Computed values

* platinum(IV) sulfide (PtS$_{2}$), isolated sheet: r²SCAN+SOC average two-dimensional elastic modulus E$_{2D}$ 90.58 N/m
* ordered Hf$_{0.5}$Zr$_{1.5}$WN$_{3}$ (space group P-3m1, No. 164): MACE-MPA-0 (machine-learned potential) wavenumber of the lowest-lying optical phonon at the Brillouin zone centre (negative if imaginary) 47.78 cm-1